With a mean-field microkinetic model on r2SCAN+rVV10//rev-vdW-DF2 (worse than guessing on published processes), we obtain for Rh thermal ALD on Rh(111) (precursor: Rh(C5H5)(C2H4)2, reactant: H2O) (doses: 10 Pa for 2 s then 100 Pa for 10 s, with 5 s purges) (remark: this model missed its lab check; the model has no sink for the precursor's carbon, so any that stays limits growth; no sign that the precursor is stable; the slab's lower magnetic state isn't used) an ALD window upper limit (scan range 50–400 °C) of 400 °C.
With a mean-field microkinetic model on optB88-vdW//rev-vdW-DF2 (worse than guessing on published processes), we obtain for thermal ALD of Ru on Ru(10-15) from Ru(CH2CHCHCH2)(PhEt), then HCOOH (doses: 10 Pa for 2 s then 100 Pa for 10 s, with 5 s purges, PhEt: ethylbenzene) (remark: this model missed its lab check; every site acts as a step edge in the model; the precursor already loosens a ligand as it lands; the model has no sink for the precursor's carbon, so any that stays limits growth; no sign that the precursor is stable; near this end, may be a numerical spike; near this end, the cycles swing, perhaps falsely, and their mean is taken) an ALD window upper limit (scan range 50–400 °C) of 400 °C.